First-principles data

When the (001) surface of Ba3Hf5O13 in Pmma is calculated with RPBE, the C adsorption energy (RPBE) is 4.95 eV.

We ran RPBE on the (101) surface of LiCoP in Pnma (slab: large) and found that its C adsorption energy (RPBE) is 2.63 eV, its O adsorption energy (RPBE) is -0.49 eV and its RPBE adsorption energy difference E_ads(C) − E_ads(O) is 3.12 eV.

When MnNi23Sn8(001) in Amm2 is calculated with RPBE, the C adsorption energy (RPBE) is 1.69 eV, the O adsorption energy (RPBE) is 0.16 eV and the RPBE adsorption energy difference E_ads(C) − E_ads(O) is 1.53 eV.

We ran RPBE on FeB-type HfSi(210) in Pnma and found that its C adsorption energy (RPBE) is 2.66 eV.

We ran RPBE on NdPbPt(11-21) in P-62m and found that its C adsorption energy (RPBE) is 3.46 eV, its RPBE Ead(CH3) is 0.75 eV and its RPBE ΔΔE_ads (C − CH3) is 2.71 eV.

When AgCu4Dy(111) in F-43m is calculated with RPBE, the C adsorption energy (RPBE) is 3.25 eV.

We ran RPBE on the (100) surface of NbGaSb in P4/nmm and found that its C adsorption energy (RPBE) is 0.95 eV.

When Ga6HfInNi8(110) in Pm-3m is calculated with RPBE (remark: relaxed again to a volume 8% larger than its try's), the C adsorption energy (RPBE) is 2.29 eV.

We ran RPBE on alpha-MoSi2(001) (slab: large) and found that its C adsorption energy (RPBE) is 1.84 eV, its O adsorption energy (RPBE) is -0.11 eV and its RPBE adsorption energy difference E_ads(C) − E_ads(O) is 1.96 eV.

We ran RPBE on Pd6ScSn(201) in P4/mmm and found that its C adsorption energy (RPBE) is 2.78 eV, its RPBE Ead(CH3) is 0.79 eV and its RPBE ΔΔE_ads (C − CH3) is 2.00 eV.

When FeGeOsRu2Si3(100) in P2_1 is calculated with RPBE, the C adsorption energy (RPBE) is 2.99 eV.

When the (111) surface of Ni in Fm-3m is calculated with RPBE, the C adsorption energy (RPBE) is 2.31 eV, the RPBE Ead(CH3) is 0.87 eV and the RPBE ΔΔE_ads (C − CH3) is 1.45 eV.

When Ba2Ga8Ru3(001) in C2/m (slab: large) is calculated with RPBE, the C adsorption energy (RPBE) is 3.04 eV, the O adsorption energy (RPBE) is -1.03 eV and the RPBE adsorption energy difference E_ads(C) − E_ads(O) is 4.07 eV.

We ran RPBE on GaGe5Sr10(112) in I422 and found that its C adsorption energy (RPBE) is 2.88 eV.

When Ga6InNi8Zr(100) in P4/mmm is calculated with RPBE, the C adsorption energy (RPBE) is 0.98 eV.

We ran RPBE on AcGeNi(112) in I4_1md and found that its C adsorption energy (RPBE) is 2.46 eV.